First-principles data

We ran hybrid DFT (HSE06) on Ti2NbIn (Cmmm) and found that its density of states N(E) averaged over approximately E_F ± 0.4 eV is 0.739 states/eV per atom. We ran WC on ordered Pt4NiZn0.5Hg0.5 (I4/mmm) and found that its density of states N(E) averaged over approximately E_F ± 0.4 eV is 1.004 states/eV per atom, its spin polarization near the Fermi level is -19.61 % and its largest atomic spin magnetic moment is 0.814 μ_B. We ran rVV10 on 1T-TiSe2 (P-3m1) and found that its density of states N(E) averaged over approximately E_F ± 0.4 eV is 0.399 states/eV per atom and its ω_max(Γ) of the simulation cell is 282.6 cm⁻¹. When CsCl-type RuTi is calculated with DFT (r2SCAN), the density of states N(E) averaged over approximately E_F ± 0.4 eV is 0.246 states/eV per atom. When MnRhPtAu (Pmmm) is calculated with LDA (VWN), the density of states N(E) averaged over approximately E_F ± 0.4 eV is 1.008 states/eV per atom and the largest atomic spin magnetic moment is 3.663 μ_B. When PbO2 (Pnma) is calculated with DFT (r2SCAN), the density of states N(E) averaged over approximately E_F ± 0.4 eV is 0.540 states/eV per atom and the ΔE (vs. Pnnm phase) is 65.69 meV atom⁻¹. We ran vdW-DF-cx on MnReRh4Al6 (I4/mmm) and found that its density of states N(E) averaged over approximately E_F ± 0.4 eV is 0.399 states/eV per atom, its spin polarization near the Fermi level is -29.25 % and its largest atomic spin magnetic moment is 2.769 μ_B. When BaCdCu2O4 (Cmmm) is calculated with HISS, the density of states N(E) averaged over approximately E_F ± 0.4 eV is 0.301 states/eV per atom and the ω_max(Γ) of the simulation cell is 596.9 cm⁻¹. When La4SnSe3 (I4/mmm) is calculated with DFT-PBEsol, the density of states N(E) averaged over approximately E_F ± 0.4 eV is 0.478 states/eV per atom. We ran r2SCAN+SOC on NbTiSi (I4/mmm) and found that its density of states N(E) averaged over approximately E_F ± 0.4 eV is 0.612 states/eV per atom. We ran r2SCAN+SOC on ordered CoNiAs0.25P0.75 (I4mm) (under 10 GPa) and found that its density of states N(E) averaged over approximately E_F ± 0.4 eV is 0.326 states/eV per atom. We ran hybrid DFT (HSE06) on Y3HfAl8 (P3m1) and found that its density of states N(E) averaged over approximately E_F ± 0.4 eV is 0.387 states/eV per atom. We ran hybrid DFT (HSE06) on Ir2CoNiGe8 (I4/mmm) and found that its density of states N(E) averaged over approximately E_F ± 0.4 eV is 0.234 states/eV per atom, its ω_max(Γ) of the simulation cell is 247.8 cm⁻¹ and its enthalpy of mixing ΔH_mix from the P4/mmm end members IrCoGe4 and IrNiGe4 is -4.259 meV atom⁻¹. We ran SOGGA on LaRuSi3 (Fmm2) and found that its density of states N(E) averaged over approximately E_F ± 0.4 eV is 0.378 states/eV per atom. When Y2Zn2NiPtGe4 (C222) is calculated with WC, the density of states N(E) averaged over approximately E_F ± 0.4 eV is 0.238 states/eV per atom. We ran DFT (LDA) on CuInTe2 (Cm) and found that its density of states N(E) averaged over approximately E_F ± 0.4 eV is 0.156 states/eV per atom. When Mg3Y6Cu2Ni (Cmmm) (biaxial ε_∥ = +0.5%, (010) plane) is calculated with DFT-PBEsol, the density of states N(E) averaged over approximately E_F ± 0.4 eV is 0.848 states/eV per atom, the E_strained − E_unstrained is 0.249 meV atom⁻¹ and the direction-averaged in-plane stress σ_ip (positive for tension) is 0.396 GPa. When ordered TaGa0.5Al0.5 (C2) is calculated with HISS, the density of states N(E) averaged over approximately E_F ± 0.4 eV is 0.320 states/eV per atom. When SrAgCuSi2 (F222) is calculated with DFT-PBEsol, the density of states N(E) averaged over approximately E_F ± 0.4 eV is 0.329 states/eV per atom. When ZrSc2Pt3Pd3In3 (Imm2) (biaxial ε_∥ = -2%, (100) plane) is calculated with HISS, the density of states N(E) averaged over approximately E_F ± 0.4 eV is 0.376 states/eV per atom, the E_strained − E_unstrained is 11.41 meV atom⁻¹ and the direction-averaged in-plane stress σ_ip (positive for tension) is -5.495 GPa. When ordered Cd0.75Hg0.25O (P2/m) is calculated with rVV10, the density of states N(E) averaged over approximately E_F ± 0.4 eV is 0.211 states/eV per atom, the ω_max(Γ) of the simulation cell is 369.9 cm⁻¹ and the enthalpy of mixing ΔH_mix from the Pnma end members HgO and CdO is 34.84 meV atom⁻¹. We ran hybrid DFT (HSE06) on V2Ni (C2/m) and found that its density of states N(E) averaged over approximately E_F ± 0.4 eV is 0.718 states/eV per atom and its ω_max(Γ) of the simulation cell is 344.3 cm⁻¹. We ran PBEsol+U on Y3AuZn2 (P-3m1) and found that its density of states N(E) averaged over approximately E_F ± 0.4 eV is 0.820 states/eV per atom. We ran DFT (r2SCAN) on Rh6ZnGaSn4 (P6/mmm) and found that its density of states N(E) averaged over approximately E_F ± 0.4 eV is 0.608 states/eV per atom, its G_H is 62.89 GPa, its isotropic Young's modulus in the Voigt–Reuss–Hill (VRH) scheme is 165.0 GPa, its elastic tensor component C11 is 213.2 GPa, its elastic tensor component C12 is 107.7 GPa and its elastic tensor component C13 is 99.95 GPa.